Cu3Au3Ta2Se8 (R3m), element: Cu by HSE06 => avg. E_bind per interstitial Cu atom -0.62 eV, volumetric swelling on copper uptake 10.3 %, computed electronic band gap with the voids filled by Cu atoms 0.74 eV